Cr migration by the interstitial mechanism in Ta4N3 [I4/mmm] (vacancy-ordered rock-salt structure) was studied in r2SCAN meta-GGA, where its Bader charge of Cr in the lowest-energy configuration equals 0.07 e, its magnetic moment of the chromium atom in the minimum-energy configuration equals 0 μB, its ground-state relaxation volume equals 12.8 Å^3, its minimum Cr-N distance in the ground state equals 2.19 angstrom and its minimum Cr-Ta distance in the ground state equals 2.25 angstrom.

Within r2SCAN meta-GGA, interstitial Cr (Cr_i) diffusion in vanadium nitride (VN) [P-6m2, hexagonal] is found to have a Bader charge of Cr in the lowest-energy configuration of 0.41 e, a magnetic moment of the chromium atom in the minimum-energy configuration of 0 μB, a ground-state relaxation volume of 17.3 Å^3, a minimum Cr-N distance in the ground state of 1.65 angstrom and a minimum Cr-V distance in the ground state of 2.12 angstrom.

Within r2SCAN meta-GGA, Cr diffusing by the vacancy mechanism in niobium carbide (NbC) [Fm-3m, cubic] (on the Nb sublattice, in a pair with one Nb vacancy) is found to have a QTAIM (Bader) net atomic charge of Cr at the saddle point of 1.26 e, a m_Cr at the TS of 1.84 μB, a saddle-point relaxation volume of 1.1 Å^3, a minimum Cr-C distance at the transition state of 2.01 angstrom and a minimum Cr-Nb distance at the transition state of 2.61 angstrom.

Cr migration by the interstitial mechanism in Nb [Im-3m] was studied in r2SCAN meta-GGA, where its Bader charge of Cr in the lowest-energy configuration equals -0.71 e, its magnetic moment of the chromium atom in the minimum-energy configuration equals 0 μB, its ground-state relaxation volume equals 18.5 Å^3 and its minimum Cr-Nb distance in the ground state equals 2.21 angstrom.

Cr_i in tantalum nitride (Ta4N5) [I4/m, tetragonal] was studied in r2SCAN meta-GGA, where its net Bader charge of chromium equals 1.49 e, its atomic magnetic moment of chromium equals 2.23 μB, its defect relaxation volume equals 3.9 Å^3 and its shortest Cr-N interatomic distance equals 2.10 angstrom.

Within r2SCAN meta-GGA, Cr_Ta in tantalum nitride (Ta5N6) [P6_3/mcm, hexagonal] (most favorable crystallographically distinct site) is found to have a net Bader charge of chromium of 1.60 e, an atomic magnetic moment of chromium of 2.52 μB, a defect relaxation volume of -2.8 Å^3 and a shortest Cr-N interatomic distance of 2.09 angstrom.

Cr_Au in Au [Fm-3m, cubic] was studied in r2SCAN meta-GGA, where its net Bader charge of chromium equals 1.04 e, its atomic magnetic moment of chromium equals 3.83 μB and its shortest Cr-Au interatomic distance equals 2.88 angstrom.

Within r2SCAN meta-GGA, Cr_W in tungsten carbide (WC) [P-6m2, hexagonal] is found to have a net Bader charge of chromium of 1.16 e, an atomic magnetic moment of chromium of 0 μB, a defect relaxation volume of -3.6 Å^3, a shortest Cr-C interatomic distance of 2.17 angstrom and a shortest Cr-W interatomic distance of 2.81 angstrom.

Cr_Ti in titanium silicide (TiSi2) [Fddd, orthorhombic] was studied in r2SCAN meta-GGA, where its net Bader charge of chromium equals 0.51 e, its atomic magnetic moment of chromium equals 0.6 μB, its defect relaxation volume equals -7.4 Å^3, its shortest Cr-Si interatomic distance equals 2.49 angstrom and its shortest Cr-Ti interatomic distance equals 3.20 angstrom.